Simulation summary

Formula & Space group & Case & Method & Substitution energy [eV] \\
\hline
NbIrNiZn & I-4m2 & Al substituting for Ni, 1 in 8 & MACE-MPA-0 (machine-learned potential) & 0.0 \\